Simulation summary

Formula	Space group	Case	Theory	Remark	Result	lab value
La3GeN	Pm-3m, no. 221	-	DFT-LDA	-	density of states within about 0.2 eV of the Fermi level 0.634 states/eV per atom	-
BeCd2Se2Te	P3m1	on the lattice of BeZn2Se2Te	PBEsol+SOC	-	calculated band gap 1.17 eV	-
Hf2ZrSnS8	P1, no. 1	at p = 1.5 GPa	rev-vdW-DF2	-	calculated band gap 0.33 eV	-
YFeSi	Pnma, no. 62	-	HSE	-	calculated band gap 0.00 eV	-
NbTa3Co7Cu	P3m1, no. 156	shear strain of +4.5% between the [1-100] and [0001] directions	MGGAC	-	density of states within about 0.4 eV of the Fermi level 0.920 states/eV per atom; spin polarisation near the Fermi level 14.74 %; largest spin moment on one atom 1.566 μB	-
CuZnS2O8	C2/m, no. 12	(001)-plane biaxial strain: +2.25%, cell clamped out of plane	GGA-PBEsol	-	calculated band gap 0.00 eV	-
Mn3FeB3C	Pm, no. 6	under biaxial strain of +2.4% in the (001) plane	GGA-PBEsol	-	longest distance from B to its first shell of neighbours 1.793 Å; strain normal to the (001) plane -2.490 %	-
Heusler Co2MnGa	-	-	GGA-PBEsol	-	bulk modulus 222 GPa	-
Pb7STe6	C2/m	-	GGA-PBEsol	-	volume 32.1 Å³/atom	-
YScInN3	Imm2, no. 44	-0.75% [001] uniaxial strain	MS2	doubtful	hole mass (harmonic mean over directions) 0.629 m_e	-
MnCo2In3	P4/mmm, no. 123	-	GGA-PBEsol	-	volume 15.2 Å³/atom	-
Ta3WTi2C6	P-3m1, no. 164	+1% [11-20] uniaxial strain, lateral dimensions fixed	r²SCAN	-	density of states within about 0.4 eV of the Fermi level 0.320 states/eV per atom; energy relative to the unstrained cell 1.969 meV/atom; uniaxial stress, positive in tension 5.742 GPa	-
Pb4GeS5	I4, no. 79	under biaxial strain of -2.4% in the (001) plane	r²SCAN	-	calculated smallest direct gap 0.818 eV	-
Ir2ZnAl	Fm-3m, no. 225	-	rVV10	doubtful	density of states within about 0.4 eV of the Fermi level 0.267 states/eV per atom	-
C10H6S2	P-1, no. 2	at p = 3 GPa	HSE06+D3(BJ)	-	calculated smallest direct gap 2.789 eV	-
Mo4N3	C2/m, no. 12	-	r²SCAN	-	bulk modulus 333 GPa	-
Cu2CdSnO4	C2, no. 5	-	LDA+U	-	largest spin moment on one atom 0.639 μB	-
Sr2ZrIrO6	C2/m, no. 12	-	r²SCAN	-	magnetic moment 0.10 μB/atom	-
gallium monoselenide	I4/mmm, no. 139	-	r2SCAN-L	-	formation energy -0.41 eV/atom	GaSe (phase not stated): formation enthalpy -35 kcal/mol, or -0.759 eV/atom (298 K, combustion calorimetry)
Fe3CoPt2	C2/m, no. 12	-	GGA-PBEsol	-	volume 12.6 Å³/atom	-
Cu2STe	I-42d, no. 122	-	r²SCAN	-	bulk modulus 76 GPa	-
Ta2MnRu3	P4/mmm, no. 123	-	PET-OMat-S (machine-learned potential)	-	volume 15.4 Å³/atom	-
ZrMoW	Imma, no. 74	-	rev-vdW-DF2	-	calculated band gap 0.00 eV	-
C6H12Cl2HgN4Se3	P-1	-	HSE06+D3	-	volume 13.7 Å³/atom	-